formula	case	functional	remark	C_Q (e²qQ/h) of ¹¹⁵In [MHz]	asymmetry parameter of the nuclear quadrupole interaction
a-InGaZnO4 (cooling rate 3 K/ps)	In atom (neighbours O at 2.04, 2.05, 2.09, 2.17 and 2.24 Å; nearest metal Ga at 3.06 Å; 2.64 Å from the defect) at interstitial H (charge +1; as a hydroxyl; nearest metals Ga at 2.4 Å, Zn at 2.5 Å, In at 2.6 Å, In at 3.1 Å and Zn at 3.1 Å)	r2SCAN meta-GGA	such values missed their lab check, which had only other elements; a learned potential made the glass	265	0.26